r2SCAN meta-GGA run on AgSbSiO5 (Pnna) finished: number of electrons in occupied 3p states per Si atom = 0.9, occupied Si 3p band centre relative to the VBM = -4.76 eV, number of electrons in occupied 2p states per O atom = 5.1, occupied O 2p band centre relative to the VBM = -3.13 eV
r2SCAN meta-GGA run on Ca2PdPt4Ga3 (P-4m2) finished: number of electrons in occupied 4p states per Ga atom = 2.3, gallium 4p band centre (filled states only, Fermi level at zero) = -3.62 eV
r2SCAN meta-GGA run on LaUS3 (Pnma) finished: number of electrons in occupied 3p states per S atom = 4.5, sulfur 3p band centre (filled states only, Fermi level at zero) = -3.94 eV
r2SCAN meta-GGA run on Zr2V4Co3C3 (C2/c) finished: number of electrons in occupied 4d states per Zr atom = 3.1, zirconium 4d band centre (filled states only, Fermi level at zero) = -2.82 eV, number of electrons in occupied 3d states per V atom = 3.9, vanadium 3d band centre (filled states only, Fermi level at zero) = -2.61 eV, number of electrons in occupied 3d states per Co atom = 7.7, cobalt 3d band centre (filled states only, Fermi level at zero) = -2.43 eV
r2SCAN meta-GGA run on LaScNi2Sn2 (P-3m1) finished: number of electrons in occupied 3d states per Ni atom = 8.9, nickel 3d band centre (filled states only, Fermi level at zero) = -1.68 eV, number of electrons in occupied 5s states per Sn atom = 1.4, tin 5s band centre (filled states only, Fermi level at zero) = -7.74 eV, number of electrons in occupied 5p states per Sn atom = 3.2, tin 5p band centre (filled states only, Fermi level at zero) = -2.54 eV
r2SCAN meta-GGA run on La5Zr3N8 (R-3m) finished: number of electrons in occupied 5d states per La atom = 1.6, lanthanum 5d band centre (filled states only, Fermi level at zero) = -2.89 eV, number of electrons in occupied 4f states per La atom = 0.2, lanthanum 4f band centre (filled states only, Fermi level at zero) = -2.41 eV, number of electrons in occupied 4d states per Zr atom = 2.1, zirconium 4d band centre (filled states only, Fermi level at zero) = -3.37 eV
r2SCAN meta-GGA run on CaPtGa3 (I4mm) finished: number of electrons in occupied 5d states per Pt atom = 9.1, platinum 5d band centre (filled states only, Fermi level at zero) = -3.65 eV, number of electrons in occupied 4s states per Ga atom = 1.2, gallium 4s band centre (filled states only, Fermi level at zero) = -6.54 eV, number of electrons in occupied 4p states per Ga atom = 2.3, gallium 4p band centre (filled states only, Fermi level at zero) = -3.42 eV
r2SCAN meta-GGA run on Ba2AgZn4In3 (P-4m2) finished: number of electrons in occupied 5p states per Ba atom = 6.0, barium 5p band centre (filled states only, Fermi level at zero) = -13.67 eV, number of electrons in occupied 4d states per Ag atom = 9.9, silver 4d band centre (filled states only, Fermi level at zero) = -4.91 eV, number of electrons in occupied 3d states per Zn atom = 10, zinc 3d band centre (filled states only, Fermi level at zero) = -7.36 eV
r2SCAN meta-GGA run on MnNi6Zn5 (Cmmm) finished: number of electrons in occupied 3d states per Mn atom = 5.7, manganese 3d band centre (filled states only, Fermi level at zero) = -2.89 eV, number of electrons in occupied 3d states per Ni atom = 9.0, nickel 3d band centre (filled states only, Fermi level at zero) = -1.81 eV, number of electrons in occupied 3d states per Zn atom = 10, zinc 3d band centre (filled states only, Fermi level at zero) = -7.39 eV
r2SCAN+rVV10 run on Cs3PaSn2S6 (C2/m) finished: number of electrons in occupied 5p states per Cs atom = 6.0, occupied Cs 5p band centre relative to the VBM = -8.93 eV, number of electrons in occupied 6d states per Pa atom = 2.8, number of electrons in occupied 5f states per Pa atom = 1.6, occupied Pa 5f band centre relative to the VBM = -1.64 eV, number of electrons in occupied 5s states per Sn atom = 1.9
r2SCAN meta-GGA run on IrSbAs (P21/c) finished: number of electrons in occupied 4s states per As atom = 1.7, occupied As 4s band centre relative to the VBM = -11.37 eV, number of electrons in occupied 4p states per As atom = 3.5, occupied As 4p band centre relative to the VBM = -3.77 eV
r2SCAN meta-GGA run on W2Ni6Ru (C2/m) finished: number of electrons in occupied 5d states per W atom = 5.0, tungsten 5d band centre (filled states only, Fermi level at zero) = -3.63 eV, number of electrons in occupied 3d states per Ni atom = 8.8, nickel 3d band centre (filled states only, Fermi level at zero) = -2.16 eV, number of electrons in occupied 4d states per Ru atom = 7.4, ruthenium 4d band centre (filled states only, Fermi level at zero) = -3.46 eV